amorphous In-Zn-O with In:Zn = 1:1, O atom (bonded to 2 In and 1 Zn; 2.39 Å from the defect) at interstitial H (charge -1; as a hydroxyl; nearest metals Zn at 2.4 Å, Zn at 2.6 Å, Zn at 2.7 Å, Zn at 2.7 Å and Zn at 2.9 Å) by r²SCAN (remark: such values missed their lab check; a learned potential made the glass; it may ionize in a larger cell; metals trap two of the electrons, and in HSE06 such forms are almost never as stable as charge +1; includes a lasting rearrangement of the glass) -> ¹⁷O quadrupole coupling constant (C_Q) 5.30 MHz, quadrupolar asymmetry 0.81
In-Ga-Zn oxide (amorphous, 1:1:2 metal atomic ratio), O atom (bonded to 2 Ga and 1 Zn; 2.62 Å from the defect) at interstitial H (charge -1; as a hydroxyl; nearest metals Zn at 2.5 Å, Zn at 2.6 Å, Ga at 2.9 Å, In at 3.4 Å and Ga at 3.5 Å) by HSE06 on r²SCAN geometries (remark: such values missed their lab check; a learned potential made the glass; metals trap two of the electrons, and in HSE06 such forms are almost never as stable as charge +1) -> ¹⁷O quadrupole coupling constant (C_Q) -4.45 MHz